Calculated properties

Q: What does r2SCAN+U give for orthorhombic Li₂TiVO₄ in Imma, #74?
A: The degree of spin polarisation of a current flowing in the best direction is 0.0 %, the largest altermagnetic band splitting is 0.00 eV, the average altermagnetic spin splitting is 0.000 eV and the energy by which the lowest altermagnetic ordering is favored over its best non-AM competitor is -14.2 meV per magnetic atom.

Q: What does r2SCAN meta-GGA give for tetragonal Na₄IrO₄ in I4/m, #87?
A: The degree of spin polarisation of a current flowing in the best direction is 0.0 %, the largest altermagnetic band splitting is 0.00 eV and the average altermagnetic spin splitting is 0.000 eV.